First-principles data

crystal & symmetry & case & functional & remark & γ_surf [J/m2] \\
\hline
orthorhombic InHg3 & Pmmn & (100) surface, 5.7-Å-thick slab & PET-OMAD-S (machine-learned potential) & - & 0.31 \\
tetragonal SnHfO4 & P-42_1m & (100) surface, 9.7-Å-thick slab & MACE-MPA-0 (machine-learned potential) & - & 1.10 \\
wurtzite AlAs & - & (11-20) surface, 12.0-Å-thick slab & DFT (PBEsol) & - & 0.74 \\
orthorhombic PdCo3 & Imm2 & (100) surface, 3.9-Å-thick slab & DFT (PBEsol) & - & 2.51 \\
monoclinic Zn3Hg2CdSe6 & Cm & (010) surface, 6.3-Å-thick slab & PBEsol+D3 & doubtful: it includes the strain energy of another functional's geometry & 0.51 \\
tetragonal MoW2 & I4/mmm & (001) surface, 14.2-Å-thick slab & optB88-vdW & - & 4.12 \\
trigonal PtSn3Te8 & P-3m1 & (10-10) surface, 11.1-Å-thick slab & DFT (r2SCAN) & doubtful: it includes the strain energy of another functional's geometry & 0.37 \\
orthorhombic Si3C2Ge & C222_1 & (110) surface, 4.6-Å-thick slab & PET-OMAD-S (machine-learned potential) & - & 1.33 \\
tetragonal AgNiMn2 & P4/mmm & (110) surface, 4.1-Å-thick slab & DFT (PBE) & - & 1.33 \\
CoCu & P-3m1 & (10-10) surface, 8.7 Å film & MEAM (force field) & - & 1.59 \\
rhombohedral SnInAu & R-3m & (11-20) surface, 9.3-Å-thick slab & PET-MAD-S 1.6 (machine-learned potential) & - & 0.59 \\
monoclinic InSc3N4 & C2/m & (010) surface, 8.0-Å-thick slab & DFT (PBEsol) & - & 2.60 \\